{"compound": "Cu4Zr7S16", "space_group": "R3m", "system": "self-trapped hole", "method": "r2SCAN", "remark": "no self-trapped carrier was found", "E_trap [eV]": 0.00}